Calculated properties

Compound & Symmetry & Functional & Magnetic polarization J [T] \\
\hline
Rb3Ce3NpS8 & R-3m & r²SCAN+rVV10 & 0.15 \\